| crystal | space group | system | functional | remark | result |
|---|---|---|---|---|---|
| MgAg$_{2}$Sn | P4/mmm | neutral C interstitial (C$_{i}$), supercell size: 32 atoms, reference: pure elements | DFT-HSE06 | doubtful: it includes the strain energy of another functional's geometry | formation energy 4.0 eV |
| NbMoAl$_{6}$ | C2/m | (010) facet, t$_{film}$ = 5.8 Å | DFT-PBEsol | - | surface energy 2.0 J/m2 |